Computed values

Compound & Space group & Theory & Result \\
\hline
Cs2CeY2S6 & C2/m & r²SCAN+rVV10 & electrons per atom (filled shells, S 3p) 4.8; band centre from the valence band top (filled shells, S 3p) -1.16 eV \\
Na4Sc3VO8 & R-3m, rhombohedral & r²SCAN+U & electrons per atom (filled shells, Sc 3d) 1.2; band centre from the valence band top (filled shells, Sc 3d) -3.93 eV; electrons per atom (filled shells, V 3d) 3.1; band centre from the valence band top (filled shells, V 3d) -2.13 eV; electrons per atom (filled shells, O 2p) 5.1; band centre from the valence band top (filled shells, O 2p) -3.44 eV \\
BaPdGaAl & R3m, rhombohedral & DFT (r2SCAN) & electrons per atom (filled shells, Ga 4p) 2.5; band centre from the Fermi level (filled shells, Ga 4p) -2.53 eV; electrons per atom (filled shells, Al 3p) 2.3; band centre from the Fermi level (filled shells, Al 3p) -2.78 eV \\
Ca4In2Sn5 & P2/m, monoclinic & DFT (r2SCAN) & electrons per atom (filled shells, Sn 5p) 3.0; band centre from the Fermi level (filled shells, Sn 5p) -2.37 eV \\